Simulation summary

Compound  Symmetry  System  Theory  Result
InGaAlAs3  Cc  -  evGW@r²SCAN  calculated bandgap energy 1.60 eV
Cd4SSeTe2  R3m  +1% biaxial strain in the (0001) plane, other dimensions held  DFT-HSE06  softest optical mode frequency at q = 0 (negative if unstable) 26.82 1/cm
Ga₆N₅As  P31m, no. 157  -  DFT-HSE06  calculated bandgap energy 2.15 eV
CdMg₃TeSSe₂  Amm2, no. 38  -  DFT-HSE06  calculated direct band gap 2.070 eV
Al₄PAs₂Sb  I4̄2m, no. 121  [100] axis strained uniaxially by +3%  DFT-PBEsol  atomic volume 23.9 Å^3/atom
Rb₂Na₂SeTe  P4mm, no. 99  -  DFT-PBEsol  formation energy -1.03 eV atom⁻¹
In₅AlN₃As₃  P3m1, no. 156  -  DFT-PBEsol  electronic density of states near the Fermi level (within about 0.4 eV) 0.114 states/eV per atom; VRH shear modulus G 31.55 GPa; Hill-averaged Young's modulus 83.83 GPa; elastic stiffness c11 126.6 GPa; elastic stiffness c12 56.98 GPa; elastic stiffness c13 52.45 GPa
Pd₂AgAu  P2/m, no. 10  -  DFT (LDA)  polycrystalline transverse sound velocity 2.020 km s⁻¹; θ_D^el 273.9 K